{"compound": "WTa3C3", "space_group": "R3m", "method": "hybrid DFT (HSE06)", "remark": "doubtful: it includes the strain energy of another functional's geometry", "energy of formation [eV/atom]": -0.47}
{"compound": "Au2CsF7", "space_group": "C2/c", "method": "HISS+SOC", "calculated band gap [eV]": 5.17}
{"compound": "V2KBr6", "space_group": "P-31m", "method": "DFT (r2SCAN)", "net moment [μB/atom]": 0.56}
{"compound": "NiV2Ta", "space_group": "Ama2", "method": "hybrid DFT (HSE06)", "remark": "doubtful: it includes the strain energy of another functional's geometry", "energy of mixing from Ta3Ni and V3Ni in the Pm-3n structure [meV/atom]": 33.34}